We ran GGA-PBEsol on La3Mn3Al2C2 [P-4m2] and found that its lattice parameter along the a axis is 4.504 Å, its c is 9.437 Å, its mass density is 5.722 g/cm^3, its mean nearest-neighbour distance is 2.337 Å, its shortest bond length from Mn to its first coordination sphere is 1.807 Å and its longest Mn bond length in the first coordination shell is 2.274 Å. We ran PET-OMAD-S (machine-learned potential) on the yttrium indium gallium nitride YIn2GaN4 [I4/mmm, no. 139] and found that its V/N is 12.4 A^3/atom. When ordered ZnTe0.25Se0.75 [R3m, no. 160] is calculated with GGA-PBEsol, the theoretical minimum direct band gap is 0.458 eV. When Ga6AlP3As4 [R3m] (+3% uniaxial strain along [11-20]) is calculated with GFN1-xTB (tight binding), the E(ε) − E(0) is 5.266 meV per atom and the uniaxial stress (tension positive) is 2.397 GPa. We ran PBE+rVV10L on a two-dimensional (2D) nanosheet of vanadium tin selenide VSnSe4 and found that its net magnetization is 0.16 μB per atom. We ran MACE-MPA-0 (machine-learned potential) on the scandium bismuth gallium oxide ScBi2GaO6 [R-3, no. 148] (-3% equibiaxial strain in (0001), other strain components zero) and found that its E(ε) − E(0) is 23.09 meV per atom and its average in-plane stress (tensile positive) is -9.766 GPa. We ran MACE-MPA-0+D3(BJ) (machine-learned potential) on ordered Hg0.375Zn0.625O [Pm, no. 6] and found that its bulk modulus K is 110 GPa. We ran GGA-PBE on the copper gallium silicide CuGaSi [P4/nmm, no. 129] and found that its enthalpy of formation is 0.08 eV per atom. We ran GGA-PBE on intermetallic Fe2CoPd [I4/mmm, no. 139] and found that its mass density is 9.084 g/cm^3, its mean nearest-neighbour distance is 2.602 Å, its lattice parameter along the a axis is 3.741 Å, its c is 7.236 Å and its mean bond length between the Pd site and its 12 nearest neighbours is 2.617 Å. When trigermanium tetranitride (Ge3N4) [P31c, no. 159] (ε_[0001] = +1%, uniaxial) is calculated with GGA-PBE (remark: doubtful), the hole effective mass mh* harmonically averaged over directions is 1.454 m_e. When the titanium nickel silicide TiNiSi4 [R-3m, no. 166] is calculated with LDA (remark: without LO-TO splitting), the highest optical phonon frequency at Γ is 426 1/cm. We ran LDA on a sheet of MoSeTe and found that its theoretical minimum direct band gap is 0.337 eV. We ran r²SCAN on ordered CdS0.75Te0.25 [P3m1, no. 156] (biaxially strained by -1.2% in the (0001) plane) and found that its theoretical minimum direct band gap is 0.198 eV. We ran PBE+D3(BJ) on tritellurium dichloride (Te3Cl2) [P2_1/c, no. 14] (remark: doubtful) and found that its hole effective mass mh* harmonically averaged over directions is 1.786 m_e. We ran r²SCAN on ordered In0.4Ga0.4Al0.2Sb [R3m, no. 160] (+1.5% equibiaxial strain in (0001), other strain components zero) and found that its lowest ω_opt(Γ) (< 0 if imaginary) is 29.39 1/cm. We ran r²SCAN on Te2Ta2O9 [Fdd2, no. 43] (keeping the Te2V2O9 lattice) and found that its hole effective mass mh* harmonically averaged over directions is 1.358 m_e.